DFT results

In2O3 (space group Ia-3), P migration by the interstitial mechanism, bixbyite, charge +5; hybrid DFT (HSE06) (remark: r2SCAN's barrier changed by -0.57 eV from the smaller supercell to the larger, so it may not be converged in the cell's size); energy barrier for three-dimensional migration: 1.99 eV
BaPtP (space group P213), (100) slab, BaPt termination above P; DFT (r2SCAN); scalar surface stress ½ Tr f (positive if tensile): 0.5 N/m
Ba2LaSbO6 (space group R-3), H at an interstitial site (H_i); r2SCAN with HSE06 band edges; (+/−) defect level above the top of the valence band: 3.92 eV; (+/−) defect level below the bottom of the conduction band: 1.93 eV
GeSb4S7 (space group P21/m), Sb vacancy, site 2e at 0.85 0.25 0.45, in the growth that favours it most; r2SCAN+rVV10 with HSE06 band edges (remark: further charges may be stable); defect formation energy E^f for a mid-gap Fermi level: 1.10 eV
Mg2InPN4 (space group Pmn21), interstitial N; r2SCAN with HSE06 band edges; zero-phonon line (ZPL) for electron capture at q = +1: 2.09 eV; lattice reorganization energy λ (e⁻ capture, initial q = +1): 1.20 eV; vertical emission energy for radiative electron capture by the +1 state: 0.89 eV; PL FWHM (300 K, electron capture, initial charge +1): 0.83 eV
MgTa2O6 (space group Pbcn), Ti incorporated on the Ta sublattice (Ti_Ta); r2SCAN with HSE06 band edges; (3+/2+) defect level above the top of the valence band: 0.15 eV; (3+/2+) defect level below the bottom of the conduction band: 5.61 eV; (0/−) defect level above the top of the valence band: 1.18 eV; (0/−) defect level below the bottom of the conduction band: 4.58 eV; (−/2−) defect level above the top of the valence band: 5.35 eV; (−/2−) defect level below the bottom of the conduction band: 0.41 eV
C5H8O5Zn (space group P21/c), (100) surface, ending in H over H; r2SCAN+rVV10; cleavage energy: 13.5 meV/Å^2; scalar surface stress ½ Tr f (positive if tensile): 0.0 N/m
ScNiB4 (space group Pbam), (211) surface, ending in ScNiB4 over ScNiB4; DFT (r2SCAN); vacuum work function: 4.44 eV
YOF (space group Pnma), self-trapped electron; DFT (r2SCAN); polaron self-trapping energy: 0.69 eV; trap level below the conduction band edge: 2.12 eV; strain energy of the distorted lattice: 1.43 eV; barrier height for site-to-site hopping: 0.32 eV
C5H10N7NaO2 (space group P-1), (011) slab, 2 H termination above HO, from the bulk band edges; hybrid DFT (HSE06); EA: 0.89 eV
corundum (Al2O3), C-Si pair (C_Al–Si_Al); DFT (r2SCAN) (remark: C_Al–Si_Al(-2) has rearranged away from the named sites; the host may rearrange around C_Al–Si_Al(-2); C_Al–Si_Al(-3) has rearranged away from the named sites; the host may rearrange around C_Al–Si_Al(-3)); (2−/3−) defect level above the top of the valence band: 5.27 eV
Ag2MgGeO4 (space group I-4), (001) surface, ending in half a plane of AgMg over 2 O, from the bulk band edges; DFT (r2SCAN); EA: 5.48 eV